rev-vdW-DF2 predicts that Al(dmap)(CH3)2 adsorbed on Al-terminated θ-CuAl2(001) precovered with 10.9 O per nm² (1.83 nm² cell, dmap: 1-dimethylamino-2-propoxide) (remark: the surface itself rearranges; the layer rearranges into a lower form than its reference) has a shortest bond between an Al atom of the adsorbate and an Al atom of the surface of 2.77 Å, a shortest O–Al bond length between adsorbate and surface of 1.85 Å, a shortest N–Al bond length between adsorbate and surface of 2.02 Å, an adsorbate Al–C bond length of 1.97 Å, a C–C bond distance in the adsorbate of 1.53 Å and an adsorbate Al–O bond length of 1.91 Å.
rev-vdW-DF2 predicts that surface-bound AlH$_{2}$F on aluminum-terminated Al$_{3}$Ti(110) has a shortest bond between an Al atom of the adsorbate and an Al atom of the surface of 2.69 Å, a shortest Al–Ti bond length between adsorbate and surface of 2.78 Å, a shortest F–Al bond length between adsorbate and surface of 1.89 Å, a shortest H–Al bond length between adsorbate and surface of 1.75 Å, an adsorbate Al–F bond length of 1.87 Å and a longest aluminum-hydrogen bond length in the adsorbate of 1.82 Å.
rev-vdW-DF2 predicts that AlI$_{3}$/Al$_{3}$Sc(111) with mixed Al/Sc termination has a shortest bond between an Al atom of the adsorbate and an Al atom of the surface of 2.71 Å, a shortest Al–Sc bond length between adsorbate and surface of 3.09 Å, a shortest I–Sc bond length between adsorbate and surface of 3.12 Å and a longest aluminum-iodine bond length in the adsorbate of 2.73 Å.
rev-vdW-DF2 gives Al(N(CH3)2)(Me-amd) adsorbed on Al-terminated RuAl(100) (Me-amd: N,N'-dimethylacetamidinate) a shortest bond between an Al atom of the adsorbate and an Al atom of the surface of 2.62 Å, a shortest Al–Ru bond length between adsorbate and surface of 2.71 Å, a shortest N–Al bond length between adsorbate and surface of 1.97 Å, a shortest C–Al bond length between adsorbate and surface of 2.14 Å, a longest aluminum-nitrogen bond length in the adsorbate of 1.94 Å and a longest carbon-nitrogen bond length in the adsorbate of 1.55 Å.
rev-vdW-DF2 predicts that an AlBrI$_{3}$ adsorbate on γ-phase TiAl(110) with Al termination has a shortest bond between an Al atom of the adsorbate and an Al atom of the surface of 2.73 Å, a shortest Al–Ti bond length between adsorbate and surface of 2.86 Å, a shortest Br–Al bond length between adsorbate and surface of 2.77 Å, a shortest I–Al bond length between adsorbate and surface of 2.84 Å, a shortest I–Ti bond length between adsorbate and surface of 3.15 Å and an adsorbate Al–Br bond length of 2.44 Å.